Computed values

a-InGaZnO (In:Ga:Zn = 2:1:2), O atom (bonded to 2 In, 1 Ga and 1 Zn; 3.31 Å from the defect) at an O vacancy (charge 0; the missing O was bonded to 1 In and 2 Ga; nearest metals Ga at 1.6 Å, Ga at 1.6 Å, In at 2.7 Å, Ga at 3.2 Å and Zn at 3.3 Å)
functional: HSE06 on r²SCAN geometries
remark: such values missed their lab check; a learned potential made the glass
nuclear quadrupole coupling constant C_Q of ¹⁷O: -2.98 MHz

glassy InGaZnO₄, O atom (bonded to 2 In, 1 Ga and 1 Zn; 3.87 Å from the defect) at interstitial H (charge -1; as a hydroxyl; nearest metals Ga at 2.4 Å, In at 2.6 Å, Ga at 2.7 Å, Zn at 2.8 Å and In at 3.3 Å)
functional: LAK on r²SCAN geometries
remark: such values missed their lab check; a learned potential made the glass; it may ionize in a larger cell; metals trap two of the electrons, and in HSE06 such forms are almost never as stable as charge +1; the sign means little, as η is near 1
nuclear quadrupole coupling constant C_Q of ¹⁷O: 1.84 MHz

a-InGaZnO (In:Ga:Zn = 3:1:1), O atom (bonded to 2 In and 2 Zn at 1.96 to 2.18 Å), defect-free, quenched sample 2
functional: r²SCAN with semicore states
remark: such values missed their lab check; a learned potential made the glass
nuclear quadrupole coupling constant C_Q of ¹⁷O: -3.29 MHz

glassy In₂O₃, O atom (bonded to 3 In at 2.12 to 2.21 Å), defect-free, quenched sample 2
functional: r²SCAN with semicore states
remark: such values missed their lab check; a learned potential made the glass
nuclear quadrupole coupling constant C_Q of ¹⁷O: -2.99 MHz

a-InGaZnO (In:Ga:Zn = 2:1:1), O atom (bonded to 2 In and 2 Zn; 2.44 Å from the defect) at an O vacancy (charge +2; the missing O was bonded to 2 In, 1 Ga and 1 Zn; nearest metals Zn at 2.2 Å, Ga at 2.4 Å, In at 2.4 Å, In at 2.6 Å and Zn at 3.5 Å)
functional: r²SCAN
remark: such values missed their lab check; a learned potential made the glass
nuclear quadrupole coupling constant C_Q of ¹⁷O: 2.26 MHz
EFG asymmetry parameter η: 0.73

a-InGaZnO (In:Ga:Zn = 1:1:4), O atom (bonded to 2 Ga and 2 Zn; to 2 Ga and 1 Zn without the defect; 2.93 Å from the defect) at an O vacancy (charge 0; the missing O was bonded to 1 In, 1 Ga and 1 Zn; nearest metals Ga at 1.4 Å, Zn at 1.5 Å, In at 2.8 Å, Ga at 3.3 Å and Zn at 3.5 Å)
functional: HSE06 on r²SCAN geometries
remark: such values missed their lab check; a learned potential made the glass
nuclear quadrupole coupling constant C_Q of ¹⁷O: 3.40 MHz

a-InGaZnO (In:Ga:Zn = 3:1:2), O atom (bonded to 2 In and 1 Zn; 3.14 Å from the defect) at an O vacancy holding one H (charge +1; as H on metal; the missing O was bonded to 2 In, 1 Ga and 1 Zn; nearest metals In at 2.0 Å, In at 2.2 Å, Ga at 2.3 Å, Zn at 2.9 Å and Ga at 3.3 Å)
functional: LAK on r²SCAN geometries
remark: such values missed their lab check; a learned potential made the glass
nuclear quadrupole coupling constant C_Q of ¹⁷O: 3.65 MHz

a-InGaZnO (In:Ga:Zn = 5:1:3), O atom (bonded to 3 In and 1 Zn; 2.93 Å from the defect) at interstitial H (charge +1; as a hydroxyl; nearest metals Zn at 2.4 Å, In at 2.7 Å, Ga at 2.8 Å, In at 2.8 Å and Zn at 3.0 Å)
functional: r²SCAN
remark: such values missed their lab check; a learned potential made the glass
nuclear quadrupole coupling constant C_Q of ¹⁷O: 2.69 MHz
EFG asymmetry parameter η: 0.68

a-InGaZnO (In:Ga:Zn = 1:2:1), O atom (bonded to 1 In and 2 Ga at 1.84 to 2.13 Å), defect-free, quenched sample 2
functional: LAK on r²SCAN geometries
remark: such values missed their lab check; a learned potential made the glass
nuclear quadrupole coupling constant C_Q of ¹⁷O: 4.07 MHz

a-InGaZnO (In:Ga:Zn = 4:2:3), O atom (bonded to 3 In; 2.86 Å from the defect) at an O vacancy (charge +2; the missing O was bonded to 3 In; nearest metals In at 2.3 Å, In at 2.4 Å, In at 2.7 Å, Ga at 3.0 Å and Zn at 3.1 Å)
functional: HSE06 on r²SCAN geometries
remark: such values missed their lab check; a learned potential made the glass; includes a lasting rearrangement of the glass
nuclear quadrupole coupling constant C_Q of ¹⁷O: 5.59 MHz

amorphous In-Ga-Zn oxide (In:Ga:Zn = 1:3:6), O atom (bonded to 1 Ga and 2 Zn; to 1 Ga and 3 Zn without the defect; 2.38 Å from the defect) at an O vacancy (charge 0; the missing O was bonded to 2 Ga and 2 Zn; nearest metals Ga at 1.4 Å, Ga at 1.6 Å, Zn at 2.1 Å, Zn at 2.5 Å and Zn at 3.3 Å)
functional: HSE06 on r²SCAN geometries
remark: such values missed their lab check; a learned potential made the glass
nuclear quadrupole coupling constant C_Q of ¹⁷O: -2.08 MHz

In-Zn-O in the amorphous phase (In:Zn at. ratio 1:3), O atom (bonded to 4 Zn; 3.37 Å from the defect) at an O vacancy (charge +2; the missing O was bonded to 1 In and 3 Zn; nearest metals In at 2.1 Å, Zn at 2.3 Å, Zn at 2.7 Å, Zn at 3.1 Å and Zn at 3.2 Å)
functional: LAK on r²SCAN geometries
remark: such values missed their lab check; a learned potential made the glass
nuclear quadrupole coupling constant C_Q of ¹⁷O: 1.82 MHz

a-InGaZnO (In:Ga:Zn = 1:3:2), O atom (bonded to 1 In, 1 Ga and 1 Zn; 2.50 Å from the defect) at interstitial H (charge -1; as H on metal; nearest metals In at 1.8 Å, Zn at 2.0 Å, In at 2.8 Å, Ga at 2.9 Å and Zn at 3.2 Å)
functional: r²SCAN
remark: such values missed their lab check; a learned potential made the glass; usually not the lowest form at this charge
nuclear quadrupole coupling constant C_Q of ¹⁷O: 5.56 MHz
EFG asymmetry parameter η: 0.60

In-Ga-O in the amorphous phase (In:Ga at. ratio 2:1), O atom (bonded to 3 In and 1 Ga; 2.89 Å from the defect) at interstitial H (charge -1; as H on metal; nearest metals In at 1.8 Å, In at 2.2 Å, In at 2.5 Å, In at 3.0 Å and In at 3.2 Å)
functional: r²SCAN
remark: such values missed their lab check; a learned potential made the glass; usually not the lowest form at this charge; includes a lasting rearrangement of the glass
nuclear quadrupole coupling constant C_Q of ¹⁷O: 4.47 MHz
EFG asymmetry parameter η: 0.15

a-InGaZnO (In:Ga:Zn = 2:2:1), O atom (bonded to 1 In and 2 Ga; 2.11 Å from the defect) at interstitial H (charge -1; as a hydroxyl; nearest metals Zn at 2.5 Å, Ga at 2.5 Å, In at 2.7 Å, Ga at 2.8 Å and Ga at 2.8 Å)
functional: HSE06 on r²SCAN geometries
remark: such values missed their lab check; a learned potential made the glass; metals trap two of the electrons, and in HSE06 such forms are almost never as stable as charge +1
nuclear quadrupole coupling constant C_Q of ¹⁷O: 4.45 MHz